First-principles data

| Formula | Symmetry | Functional | Result |
|---|---|---|---|
| Hf₂PN | No. 194 | DFT-r2SCAN | states at Fermi level with spin-orbit coupling 0.12 per eV per atom; cohesive energy with spin-orbit coupling 6.62 eV/atom |
| Hf₆VBi₂ | No. 189 | DFT-r2SCAN | sizes of spin moments (with spin-orbit coupling, V) 0.69 μB |
| VPd₉Ga₂ | No. 123 | DFT-r2SCAN | magnetic moment 0.00 μB per atom |
| Y₂IrIn₈ | No. 123 | DFT-r2SCAN | volume 23.5 Å³ per atom |